{"compound": "SrAlSi", "space_group": "P-6m2", "method": "r2SCAN", "percent change of axes for 1 percent of volume (a)": 0.22, "percent change of axes for 1 percent of volume (c)": 0.56}
{"compound": "Mg3Hg", "space_group": "P63/mmc", "method": "r2SCAN", "bulk modulus [GPa]": 50}
{"compound": "CdBeO2", "space_group": "Pna21", "method": "r2SCAN", "highest polar longitudinal frequency [cm-1]": 863}
{"compound": "LiMnO2", "space_group": "Pmmn", "method": "r2SCAN+U", "highest phonon frequency [cm-1]": 729, "highest longitudinal phonon frequency at gamma [cm-1]": 729, "mean phonon frequency [cm-1]": 363, "Debye temperature of the mean phonon frequency [K]": 697, "widest phonon gap [cm-1]": 0, "zero point energy [meV/atom]": 67.6}